Calculated properties

Compound; Symmetry; System; Method; Remark; Result
cubic boron arsenide; F-43m; hydrogen interstitial; r²SCAN; -; "Bader charge of the H atom in charge state +1 -0.53 e; Bader charge of the H atom in charge state 0 -0.51 e; Bader charge of the H atom in charge state -1 -0.61 e"
interstitial H in a stack of amorphous HfO2 between TiN(001) electrodes; -; 3.2 Å inside the electrode from interface 1, 8.6×10¹³ per cm²; LAK; one site in one model; hydrogen Bader charge -0.42 e